Within MACE-MPA-0 (machine-learned potential), Na2YAgI2Br4 (P1) (remark: doubtful: the cell and its end members may not have kept one structure) is found to have a Na2YAgI6–Na2YAgBr6 mixing energy (R3 endmembers as reference) of -4.195 meV per atom.